First-principles data

H interstitial near SiO2/Si(001) with 1.5% biaxial tension (1.2 Å into the amorphous SiO2 from interface 1, bonded to 1 Si at charge +1, bonded to 1 H at charge -1) was studied in HSE06 (remark: one site in one model; one charge is only metastable; includes a wider rearrangement of the stack; its rebonding leaves an atom further out short of a bond; the H stays a proton, with its electrons on the stack's own atoms; this method missed its lab check), where its defect level (+1/0) above E_V of silicon equals 1.25 eV, its thermodynamic transition level (+1/0), energy below the conduction band minimum of Si equals -0.37 eV, its (+1/0) charge transition level above the a-SiO2 VBM equals 4.84 eV and its (+1/0) charge transition level below the CBM of amorphous SiO2 equals 2.63 eV.

a vacant O site near the interface of the HfO2/SiO2 stack on the (001) face of Si (0.9 Å into the amorphous HfO2 from interface 3, the second interface of SiO2 with HfO2, at a site bonded to 2 Hf + 1 Si) was studied in HISS (remark: one site in one model; one charge is only metastable; the same calculation in HSE06 missed its lab check), where its defect level (+1/0) above E_V of silicon equals -0.04 eV.